N12 gives Co6Al5Ga3 [Pm] a DOS within ~0.4 eV of EF of 0.695 states/eV per atom.